{"compound": "(101) surface of α-cristobalite SiO2 with 4.9 Q³ silanols per nm²", "system": "reaction O-Zr(NEtMe)3* + H2S → O-Zr(NEtMe)2(SH)* + HNEtMe (co-reactant's ligand exchange; following O-H* + Zr(NEtMe)4 → O-Zr(NEtMe)3* + HNEtMe; the grafted Zr is bonded to one O and one OH of the surface), computational cell spanning 1.63 nm^2", "method": "rev-vdW-DF2//r²SCAN+rVV10", "remark": "not checked against measurements", "adsorption energy before reaction (negative if bound) [eV]": -0.48, "reaction energy (from the separated reactants to the separated products) [eV]": -0.19, "reaction energy (from the separated reactants to the separated products, at the best site found) [eV]": -0.47, "reaction energy (from the separated reactants to the adsorbed products, before desorption) [eV]": -1.07, "desorption energy of the gaseous product [eV]": 0.88}
{"compound": "Ge(110), with one H on each top Ge atom", "system": "etch step (*Ge)(*GeH)2Ge(OCH3) + HF(g) → (*Ge)(*GeH)GeF(OCH3) + *GeH2 (HF breaking the Ge-Ge chain bond), 1.36 nm² cell", "method": "HSE06-D3(BJ)//r²SCAN+rVV10 with a ωB97M-V cluster correction", "remark": "not checked against measurements", "adsorption energy before reaction (negative if bound) [eV]": -0.43, "reaction energy (from the separated reactants to the product) [eV]": 0.58}
{"compound": "β-Si3N4(0001) with NH2 and NH coverages of 6.0 and 6.0 nm⁻²", "system": "etch step (*N)2(*NH)Si(OH) + HCl(g) → (*N)2SiCl(OH)···*NH2 (HCl adding across the Si-N back bond (to *NH)), lateral cell size: 1.50 nm²", "method": "HSE06-D3(BJ)//r²SCAN+rVV10 with a CCSD(T) cluster correction", "remark": "not checked against measurements; a proton is already shared or passed in the adsorbed state", "adsorption energy before reaction (negative if bound) [eV]": -0.82}
{"compound": "Si(100)-(2×1), with one Cl on each dimer atom", "system": "etch step Cl(g) → Cl (on the site's own Si), with the surface's Ge-Si parted (the first reaction of Cl• near the Si-Si back bond of (*Ge)(*Si)SiCl2; once the site has reacted with 1 Cl2; Ge in place of one of the site's Si neighbours), 1.18 nm² cell", "method": "HSE06-D3(BJ)//r²SCAN+rVV10", "remark": "not checked against measurements; includes the strain of a crowded layer; without the halogen atom's spin-orbit coupling", "adsorption energy before reaction (negative if bound) [eV]": -0.32, "reaction energy (from the separated reactants to the product) [eV]": -2.59}
{"compound": "α-Al2O3(0001) after chlorination, with 5.1 terminal Cl/nm² and 5.1 bridging OH/nm²", "system": "reaction O-H* + ZrCl4 → O-ZrCl3* + HCl (first ligand exchange), computational cell spanning 1.37 nm^2", "method": "RPBE//r²SCAN+rVV10", "remark": "not checked against measurements", "adsorption energy before reaction (negative if bound) [eV]": 0.92, "reaction energy (from the separated reactants to the separated products) [eV]": 2.83, "reaction energy (from the separated reactants to the separated products, at the best site found) [eV]": 3.36, "reaction energy (from the separated reactants to the adsorbed products, before desorption) [eV]": 3.91}
{"compound": "H-covered Si(001)-2×1", "system": "reaction GeCl4(g) + H* → GeCl3* + HCl(g) (exchange with a surface group; the two bonds swap partners) at a surface Ge atom next to Ge, 2.36 nm² cell", "method": "HSE06-D3(BJ)//r²SCAN+rVV10", "remark": "not checked against measurements", "adsorption energy before reaction (negative if bound) [eV]": -0.47, "reaction energy (from the separated reactants to the separated products) [eV]": -0.67}
{"compound": "bare β-Ga2O3(010)", "system": "reaction H2 → H* + H* (dissociative adsorption), 1.37 nm² cell", "method": "r²SCAN+rVV10", "remark": "not checked against measurements", "adsorption energy before reaction (negative if bound) [eV]": -0.26, "reaction energy (from the separated reactants to the product, at the best site found) [eV]": -1.58}
{"compound": "non-crystalline HfO2 with 6.7 F atoms per square nanometre", "system": "ligand transfer F* + Sn(acac)2 → acac* + SnF(acac), which hands acac to a top Hf atom (originally bonded to 5 F and 1 O), in-plane supercell area: 1.19 nm2", "method": "RPBE//r²SCAN+rVV10", "remark": "not checked against measurements; one patch of a glass that a learned potential made; the surface is metastable, as it has a lower form", "adsorption energy before reaction (negative if bound) [eV]": -0.31, "reaction energy (from the separated reactants to the separated products) [eV]": -0.42, "reaction energy (from the separated reactants to the adsorbed products, before desorption) [eV]": 0.81, "desorption energy of the gaseous product [eV]": -1.23}
{"compound": "hydroxylated (0001) surface of hexagonal La2O3 with 10.0 OH groups per nm²", "system": "reaction O-H* + AlMe3 → O-AlMe2* + CH4 (first ligand exchange), 1.20 nm² simulation cell", "method": "r²SCAN+rVV10", "remark": "not checked against measurements", "adsorption energy before reaction (negative if bound) [eV]": -2.32}
{"compound": "clean (10-10) facet of wurtzite-structure ZnO", "system": "ligand transfer O* + WOF4 → O-WOF3* + F*, which hands F to a top Zn atom (originally bonded to 3 O), in-plane supercell area: 1.34 nm2", "method": "HSE06-D3(BJ)//r²SCAN+rVV10", "remark": "not checked against measurements", "adsorption energy before reaction (negative if bound) [eV]": -2.53, "reaction energy (from the separated reactants to the product) [eV]": -2.14, "reaction energy (from the separated reactants to the product, at the best site found) [eV]": -2.19}
{"compound": "H/diamond(110)", "system": "reaction H(g) + H* → H2(g) (abstraction by a radical) at a surface C atom, 1.07 nm² simulation cell", "method": "HSE06-D3(BJ)//r²SCAN+rVV10", "remark": "not checked against measurements", "adsorption energy before reaction (negative if bound) [eV]": 0.01, "reaction energy (from the separated reactants to the separated products) [eV]": -0.26, "reaction energy (from the separated reactants to the adsorbed products, before desorption) [eV]": -0.35, "desorption energy of the gaseous product [eV]": 0.09}
{"compound": "pristine monoclinic ZrO2(-111)", "system": "ligand transfer O* + Htfac → O-H* + tfac* (tfac = trifluoroacetylacetonate), which hands tfac to a top Zr atom (originally bonded to 6 O), in-plane supercell area: 1.33 nm2", "method": "ωB97M-V//r²SCAN+rVV10", "remark": "not checked against measurements", "adsorption energy before reaction (negative if bound) [eV]": -1.54, "reaction energy (from the separated reactants to the product) [eV]": -2.69, "reaction energy (from the separated reactants to the product, in the surface's lowest form found) [eV]": -2.99}
{"compound": "clean (110) surface of GaP", "system": "reaction PH2C(CH3)3(g) → PHC(CH3)3* + H* (dissociative adsorption; PHC(CH3)3 goes to the Ga atom and H to the P atom) at two bonded surface atoms (bare Ga and bare P), computational cell spanning 1.25 nm^2", "method": "r²SCAN+rVV10", "remark": "not checked against measurements", "adsorption energy before reaction (negative if bound) [eV]": -1.30, "reaction energy (from the separated reactants to the product) [eV]": -0.92}
{"compound": "GaN(000-1):H", "system": "reaction CH3(g) + H* → CH4(g) (abstraction by a radical) at a surface N atom, 0.75 ML H coverage, 1.05 nm² surface cell", "method": "rev-vdW-DF2//r²SCAN+rVV10", "remark": "not checked against measurements", "adsorption energy before reaction (negative if bound) [eV]": -0.21, "reaction energy (from the separated reactants to the separated products) [eV]": -0.08, "reaction energy (from the separated reactants to the adsorbed products, before desorption) [eV]": -0.24, "desorption energy of the gaseous product [eV]": 0.16}
{"compound": "fluorinated bixbyite In2O3(111) surface with 3.4 bridging F/nm²", "system": "etch step *InF + HF(g) → *InF-F + H (on 1 O) (HF splitting its H-F bond), at a site with one In that starts bonded to O at 2.15, O at 2.16, O at 2.20, O at 2.25, O at 2.27 and F at 2.28 Å, 1.78 nm² cell", "method": "HSE06-D3(BJ)//r²SCAN+rVV10", "remark": "not checked against measurements", "adsorption energy before reaction (negative if bound) [eV]": -1.09, "reaction energy (from the separated reactants to the product) [eV]": -1.09}
{"compound": "bare (110) surface of rutile GeO2", "system": "etch step CHF3(g) → CHF2 (on 1 O) + F (on 1 Ge) (CHF3 breaking its C-F bond), lateral cell size: 1.07 nm²", "method": "r²SCAN+rVV10", "remark": "not checked against measurements; sensitive to the slab's thickness", "adsorption energy before reaction (negative if bound) [eV]": -0.69, "reaction energy (from the separated reactants to the product) [eV]": -1.71}
{"compound": "ScF3(100), fivefold site", "system": "ligand transfer F* + SiBr4 → Br* + SiFBr3, which hands Br to a top Sc atom (originally bonded to 5 F), in-plane supercell area: 1.62 nm2", "method": "r²SCAN+rVV10", "remark": "not checked against measurements", "adsorption energy before reaction (negative if bound) [eV]": -0.75, "reaction energy (from the separated reactants to the separated products) [eV]": -0.58, "reaction energy (from the separated reactants to the adsorbed products, before desorption) [eV]": -0.99, "desorption energy of the gaseous product [eV]": 0.41}
{"compound": "hydroxylated anatase TiO2(001), with 4.7 terminal OH per nm²", "system": "reaction O-H* + GaMe3 → O-GaMe2* + CH4 (first ligand exchange), 1.28 nm² cell", "method": "RPBE//r²SCAN+rVV10", "remark": "not checked against measurements", "adsorption energy before reaction (negative if bound) [eV]": 0.01, "reaction energy (from the separated reactants to the separated products) [eV]": -1.08, "reaction energy (from the separated reactants to the separated products, at the best site found) [eV]": -1.34, "reaction energy (from the separated reactants to the adsorbed products, before desorption) [eV]": -0.93, "desorption energy of the gaseous product [eV]": -0.15}
{"compound": "(110) face of In0.5Ga0.5As with no preadsorbed species", "system": "etch step CH3Cl(g) → CH3 (on 1 As) + Cl (on 1 In) (CH3Cl breaking its C-Cl bond), lateral cell size: 1.46 nm²", "method": "RPBE//r²SCAN+rVV10", "remark": "not checked against measurements; the alloy is an ordered stand-in", "adsorption energy before reaction (negative if bound) [eV]": 0.04, "reaction energy (from the separated reactants to the product) [eV]": -0.72}
{"compound": "(0001) LaF3", "system": "ligand transfer F* + AlCl(CH3)2 → Cl* + AlF(CH3)2, which hands Cl to a top La atom (originally bonded to 9 F; already with 1 Cl in place of as many F), in-plane supercell area: 1.33 nm2", "method": "r²SCAN+rVV10", "remark": "not checked against measurements", "adsorption energy before reaction (negative if bound) [eV]": -1.85}
{"compound": "4H-SiC(0001) that is otherwise covered with H", "system": "reaction PH3(g) → PH2* + H* (dissociative adsorption) at two neighbouring top atoms (bare Si and bare Si), 0.98 nm² simulation cell", "method": "HSE06-D3(BJ)//r²SCAN+rVV10", "remark": "not checked against measurements; its electronic state is in doubt", "adsorption energy before reaction (negative if bound) [eV]": -1.30, "reaction energy (from the separated reactants to the product) [eV]": -3.58}
{"compound": "clean tungsten (110) surface", "system": "reaction AlMe2(OiPr) → AlMe(OiPr)* + Me* (dissociative adsorption), 1.13 nm² simulation cell", "method": "r²SCAN+rVV10", "remark": "not checked against measurements", "adsorption energy before reaction (negative if bound) [eV]": -2.99, "reaction energy (from the separated reactants to the product) [eV]": -3.25, "reaction energy (from the separated reactants to the product, at the best site found) [eV]": -3.57}
{"compound": "(2×2) reconstruction of clean InAs(111)B", "system": "reaction Al(CH3)3(g) → Al(CH3)2* + CH3* (dissociative adsorption) at two atoms of one trimer (bare As and bare As), 1.92 nm² simulation cell", "method": "r²SCAN+rVV10", "remark": "not checked against measurements", "adsorption energy before reaction (negative if bound) [eV]": -0.70, "reaction energy (from the separated reactants to the product, at the best site found) [eV]": -0.98}